According to r2SCAN ΔSCF on r2SCAN+rVV10 geometries, a surface Ga atom (bonded to 3 O, and to C of the adsorbate; 0.1 Å above the adsorbate-free surface's top heavy atom) beside reacted GaMe3 (split into C2H6Ga (on O) and CH3 (on Ga)) on bare (010) β-Ga2O3 (areal coverage of 0.73 per square nanometer) (remark: its lab check passed, but had no case like this; the surface is metastable, as it has a lower form; its calibration, in a metal, may not carry over; other products may be lower) has a core-level Ga 2p3/2 binding energy (from the vacuum level of the adsorbate-free surface, calibrated to one measured line) of 1122.64 eV.

At the PBEsol ΔSCF on r2SCAN+rVV10 geometries level, a surface Ga atom (bonded to 3 As, and to N of the adsorbate; 0.4 Å below the adsorbate-free surface's top heavy atom) beside intact adsorbed N2H4 on bare GaAs(110) (coverage 0.74 per nm²) (remark: its lab check passed, but had no case like this; its calibration, in a metal, may not carry over) shows a core-level Ga 2p3/2 binding energy (from the vacuum level of the adsorbate-free surface, calibrated to one measured line) of 1121.70 eV.

At the PBEsol ΔSCF on r2SCAN+rVV10 geometries level, a surface Ga atom (bonded to 3 N, and to I of the adsorbate; 0.2 Å below the adsorbate-free surface's top heavy atom; one of 2 alike) beside intact adsorbed SiH2I2 on clean GaN(10-10) (areal coverage of 1.01 per square nanometer) (remark: its lab check passed, but had no case like this; its calibration, in a metal, may not carry over; at best metastable, as a reacted form is lower) shows a core-level Ga 2p3/2 binding energy (from the vacuum level of the adsorbate-free surface, calibrated to one measured line) of 1121.98 eV.

At the r2SCAN ΔSCF on r2SCAN+rVV10 geometries level, a Ga atom (bonded to 3 C, and to N of the surface) of intact adsorbed GaMe3 on NH2/H-terminated AlN(10-10) (one NH2 on each top-layer Al, one H on each top-layer N) (areal coverage of 1.08 per square nanometer) (remark: its lab check passed, but had no case like this; its calibration, in a metal, may not carry over) shows a core-level Ga 2p3/2 binding energy (from the vacuum level of the adsorbate-free surface, calibrated to one measured line) of 1120.23 eV.

According to r2SCAN ΔSCF on r2SCAN+rVV10 geometries, a Ga atom (bonded to 3 Cl, and to O of the surface) of intact adsorbed GaCl3 on dimerized Si(100) (2×1) fully covered by OH/H pairs, one per dimer, with the OH groups in line along one side of the row (areal coverage of 0.85 per square nanometer) (remark: its lab check passed, but had no case like this; the surface is metastable, as it has a lower form; its calibration, in a metal, may not carry over) has a core-level Ga 2p3/2 binding energy (from the vacuum level of the adsorbate-free surface, calibrated to one measured line) of 1123.24 eV.